First-principles data

## RbFe₂Se₃ (Cmcm, #63)
r²SCAN+rVV10 results
bandgap pressure coefficient αP: -56.4 meV/GPa
computed band gap volume deformation potential: 1.21 eV
computed aV (lowest direct gap): 1.18 eV
log-log slope of magnetic moment versus volume: 0.21
bulk modulus: 21.5 GPa

## CuCr(PO₄)₂ (P2₁/m, #11)
r²SCAN+U results
bandgap pressure coefficient αP: 0.5 meV/GPa
computed band gap volume deformation potential: -0.04 eV
computed aV (lowest direct gap): -0.13 eV
log-log slope of magnetic moment versus volume: -0.22
bulk modulus: 78.3 GPa

## Li2BaMnV2O8 (P-3)
r²SCAN+U results
bandgap pressure coefficient αP: -63.8 meV/GPa
computed band gap volume deformation potential: 5.34 eV
computed aV (lowest direct gap): 5.38 eV
log-log slope of magnetic moment versus volume: 0.06
bulk modulus: 83.7 GPa

## AgAuO₂ (P2₁/c, #14)
DFT (r2SCAN) results
bandgap pressure coefficient αP: -2.7 meV/GPa
computed band gap volume deformation potential: 0.20 eV
computed aV (lowest direct gap): -0.48 eV
bulk modulus: 73.1 GPa

## Sm₃Re₂O₉ (P-1, #2)
DFT (r2SCAN) results
remark: 4f levels left out
bandgap pressure coefficient αP: -9.8 meV/GPa
computed band gap volume deformation potential: 1.46 eV
computed aV (lowest direct gap): 0.68 eV
bulk modulus: 149 GPa

## BaSrGe (P4/nmm, #129)
DFT (r2SCAN) results
bandgap pressure coefficient αP: -79.9 meV/GPa
computed band gap volume deformation potential: 2.01 eV
computed aV (lowest direct gap): 2.01 eV
bulk modulus: 25.2 GPa

## Y₄N₂Se₂S (C2/m, #12)
DFT (r2SCAN) results
bandgap pressure coefficient αP: -44.9 meV/GPa
computed band gap volume deformation potential: 3.35 eV
computed aV (lowest direct gap): 3.52 eV
bulk modulus: 74.7 GPa

## cesium hydride (Pm-3m, #221)
r²SCAN+rVV10 results
bandgap pressure coefficient αP: -21.0 meV/GPa
computed band gap volume deformation potential: 0.33 eV
computed aV (lowest direct gap): 0.33 eV
bulk modulus: 15.7 GPa
experiment: bulk modulus 14.2 GPa (8-coordinate, high-pressure phase)

## (NH₄)₂MgF₄ (P2₁/c, #14)
r²SCAN+rVV10 results
bandgap pressure coefficient αP: 121 meV/GPa
computed band gap volume deformation potential: -6.11 eV
computed aV (lowest direct gap): -6.11 eV
bulk modulus: 50.6 GPa

## Sr2ZrGeO6 (Fm-3m)
DFT (r2SCAN) results
bandgap pressure coefficient αP: 18.5 meV/GPa
computed band gap volume deformation potential: -3.39 eV
computed aV (lowest direct gap): -3.39 eV
bulk modulus: 184 GPa

## MgAl(HPO₄)(PO₄)·2H₂O (P2₁, #4)
DFT (r2SCAN) results
bandgap pressure coefficient αP: 96.7 meV/GPa
computed band gap volume deformation potential: -4.10 eV
computed aV (lowest direct gap): -3.59 eV
bulk modulus: 42.4 GPa

## CoFe2F8 (I-42m)
r²SCAN+U results
bandgap pressure coefficient αP: -33.9 meV/GPa
computed band gap volume deformation potential: 3.70 eV
computed aV (lowest direct gap): 3.71 eV
log-log slope of magnetic moment versus volume: 0.06
bulk modulus: 109 GPa

## Dy₃CoGaS₇ (P6₃, #173)
DFT (r2SCAN) results
remark: 4f levels left out; 4f moments left out
bandgap pressure coefficient αP: -49.5 meV/GPa
computed band gap volume deformation potential: 3.34 eV
computed aV (lowest direct gap): 3.34 eV
log-log slope of magnetic moment versus volume: -0.02
bulk modulus: 67.4 GPa

## Zn₂VO(PO₄)₂ (I4cm, #108)
r²SCAN+U results
bandgap pressure coefficient αP: 4.0 meV/GPa
computed band gap volume deformation potential: -0.31 eV
computed aV (lowest direct gap): -0.44 eV
log-log slope of magnetic moment versus volume: 0.21
bulk modulus: 77.6 GPa

## C₈H₁₀MnN₁₂ (P-1, #2)
r²SCAN+rVV10 results
bandgap pressure coefficient αP: 22.8 meV/GPa
computed band gap volume deformation potential: -0.32 eV
computed aV (lowest direct gap): 0.58 eV
log-log slope of magnetic moment versus volume: -0.01
bulk modulus: 14.3 GPa

## Cr₅O₂(PO₄)₂ (P-1, #2)
r²SCAN+U results
bandgap pressure coefficient αP: -121 meV/GPa
computed band gap volume deformation potential: 5.23 eV
computed aV (lowest direct gap): 5.23 eV
log-log slope of magnetic moment versus volume: 0.17
bulk modulus: 43.1 GPa